First-principles data

- BiPt$_{2}$SbSe$_{2}$ [Pm]: PET-MAD-S 1.6 (machine-learned potential) enthalpy of mixing ΔH$_{mix}$ from the Pmn21 end members PtSbSe and PtBiSe 1.344 meV atom⁻¹